DFT (r2SCAN) gives MoZn₇ (space group Fm-3m) a width of the energy window where the principal components of Re ε differ in sign of 0.00 eV, a metric chroma (C*) of 8, a L* value of 76, an a* (+ red, − green) of -1, a yellowness (b*) of -8 and a minimum principal-axis plasma energy ħω_p,min of 4.39 eV.
r2SCAN+rVV10 gives Sn2TeS2 (space group Ama2) a MFP below which phonons contribute 50% of κ_lat at room temperature (r²SCAN, BTE) of 3.6 nm and a four-phonon contribution to the total scattering rate of heat-carrying phonons at room temperature (BTE, r2SCAN) of 16.4 %.